Simulation summary

With r²SCAN+rVV10, we obtain for scandium at the bismuth position in rhombohedral bismuth triselenide (R-3m) a Bader charge on Sc for defect charge state q = 0 of 1.80 e.